Simulation summary

Crystal; Space group; System; Functional; Remark; Result
melilite-type Ba2ZnGe2O7; -; F dopant on an O site, Wyckoff position 8f (0.08, 0.18, 0.81), at the chemical potential limit most favorable to the defect; r2SCAN with HSE06 band edges; -; formation energy ΔEf with the Fermi level at the center of the bandgap 0.39 eV
zincblende aluminium nitride; -; -; r²SCAN; signs depend on the cell's orientation; r41^ion 0.77 pm/V
La2AgAuZn4; Amm2; Mössbauer signal from 197Au nuclei; r²SCAN; -; "Au Mössbauer ΔEQ 2.70 mm/s; principal EFG component Vzz at the Au site 24.8 ×10²¹ V/m²; quadrupole asymmetry parameter for gold 0.41"
MgTi2MnIr2Al2; P-4m2; -; r²SCAN; -; lowest spin-wave speed c_min 18 km/s
Sm2InGe2; P4/mbm; -; r²SCAN; -; ΔEf -0.8 eV atom⁻¹
ZnIrSbO6; P42nm; -; r²SCAN; -; "size of the Ir NMR quadrupolar coupling CQ 522 MHz; max. NQR freq. (Ir) 261 MHz"
Be2Ge2As3P; C2; -; r²SCAN; -; "one-dimensional rms displacement of Be atoms at 298 K 0.090 Å; one-dimensional rms displacement of Ge atoms at 298 K 0.076 Å; one-dimensional rms displacement of As atoms at 298 K 0.076 Å; one-dimensional rms displacement of P atoms at 298 K 0.076 Å"
Ag2GeSeS2; Cmc21; -; r²SCAN; -; upper bound on the ideal switching field 34.5 MV/cm
ThAu; Cmcm; -; r²SCAN; -; "quadrupole asymmetry parameter for thorium 0.26; principal EFG component Vzz at the Au site 24.0 ×10²¹ V/m²; quadrupole asymmetry parameter for gold 0.50"
LaGaSe2; Pm; -; r2SCAN+rVV10; -; "Se rms displacement from equilibrium along a, ⟨u_a²⟩^(1/2), at 298 K 0.088 Å; √⟨u_b²⟩ of Se at 298 K 0.088 Å; root-mean-square displacement of selenium along the c axis at 298 K 0.081 Å"
CuAuIn2S4; Fmm2; -; r²SCAN; -; "size of the Au NMR quadrupolar coupling CQ 598 MHz; max. NQR freq. (Au) 307 MHz"
Lu2Ru0.75Sn1.25O7; Fd-3m; substitutionally disordered alloy; r²SCAN; -; mean absolute spin magnetic moment within Ru atomic spheres 1.22 μ_B